DFT results

Compound, Functional, Remark, Result
amorphous 62SiO2–21.1ZnO–9.4B2O3–7.6Al2O3 (mol%), r²SCAN+rVV10, a learned potential made the glass, "constant-volume specific heat (harmonic approximation, 100 K) 0.270 J/g·K; constant-volume specific heat (harmonic approximation, 150 K) 0.407 J/g·K; constant-volume specific heat (harmonic approximation, 200 K) 0.521 J/g·K; constant-volume specific heat (harmonic approximation, 250 K) 0.617 J/g·K; constant-volume specific heat (harmonic approximation, 300 K) 0.697 J/g·K; constant-volume specific heat (harmonic approximation, 400 K) 0.818 J/g·K"
amorphous 61.5SiO2–26.8SrO–11.7Na2O (mol%), r²SCAN+rVV10, a learned potential made the glass, "constant-volume specific heat (harmonic approximation, 100 K) 0.286 J/g·K; constant-volume specific heat (harmonic approximation, 150 K) 0.411 J/g·K; constant-volume specific heat (harmonic approximation, 200 K) 0.506 J/g·K; constant-volume specific heat (harmonic approximation, 250 K) 0.582 J/g·K; constant-volume specific heat (harmonic approximation, 300 K) 0.643 J/g·K; constant-volume specific heat (harmonic approximation, 400 K) 0.732 J/g·K"
amorphous As31Ge28Se25Te16, r²SCAN+rVV10, a learned potential made the glass, "constant-volume specific heat (harmonic approximation, 100 K) 0.207 J/g·K; constant-volume specific heat (harmonic approximation, 150 K) 0.247 J/g·K; constant-volume specific heat (harmonic approximation, 200 K) 0.267 J/g·K; constant-volume specific heat (harmonic approximation, 250 K) 0.277 J/g·K; constant-volume specific heat (harmonic approximation, 300 K) 0.283 J/g·K; constant-volume specific heat (harmonic approximation, 400 K) 0.289 J/g·K"
amorphous Sb30Te38Se32, r²SCAN+rVV10, a learned potential made the glass, "constant-volume specific heat (harmonic approximation, 500 K) 0.224 J/g·K; constant-volume specific heat (harmonic approximation, 600 K) 0.224 J/g·K"
amorphous SiO1.24N0.507, r²SCAN+rVV10, a learned potential made the glass; the cells have voids, "constant-volume specific heat (harmonic approximation, 500 K) 0.966 J/g·K; constant-volume specific heat (harmonic approximation, 600 K) 1.03 J/g·K"
amorphous 75.8HfO2–24.2Nb2O5 (mol%), r²SCAN+rVV10, a learned potential made the glass, "constant-volume specific heat (harmonic approximation, 100 K) 0.137 J/g·K; constant-volume specific heat (harmonic approximation, 150 K) 0.206 J/g·K; constant-volume specific heat (harmonic approximation, 200 K) 0.259 J/g·K; constant-volume specific heat (harmonic approximation, 250 K) 0.300 J/g·K; constant-volume specific heat (harmonic approximation, 300 K) 0.330 J/g·K; constant-volume specific heat (harmonic approximation, 400 K) 0.369 J/g·K"
amorphous 93.6TiO2–6.4La2O3 (mol%), r²SCAN+rVV10, a learned potential made the glass, "constant-volume specific heat (harmonic approximation, 500 K) 0.722 J/g·K; constant-volume specific heat (harmonic approximation, 600 K) 0.749 J/g·K"
amorphous N47Mo36Si17, DFT-r2SCAN, a learned potential made the glass, "constant-volume specific heat (harmonic approximation, 100 K) 0.146 J/g·K; constant-volume specific heat (harmonic approximation, 150 K) 0.229 J/g·K; constant-volume specific heat (harmonic approximation, 200 K) 0.295 J/g·K; constant-volume specific heat (harmonic approximation, 250 K) 0.347 J/g·K; constant-volume specific heat (harmonic approximation, 300 K) 0.386 J/g·K; constant-volume specific heat (harmonic approximation, 400 K) 0.438 J/g·K"